[r2SCAN meta-GGA] VSi₂ (P6₂22), C trapped at a vacancy of V (remark: not checked against measurements): base-10 logarithm of the number of vacancies per host atom needed to bind half of the carbon atoms at 100 °C = -13.3, base-10 logarithm of the number of vacancies per host atom needed to bind half of the carbon atoms at 400 °C = -7.8, base-10 logarithm of the number of vacancies per host atom needed to bind half of the carbon atoms at 800 °C = -5.3